[PBEsol on HSE06 geometries] A-type La2O3, point defect Mn_La, charge state -1, total spin 5/2, approximate point group C3v: sum of La atomic spin populations = 0.07 electrons, sum of Mn atomic spin populations = 4.48 electrons, sum of O atomic spin populations = 0.45 electrons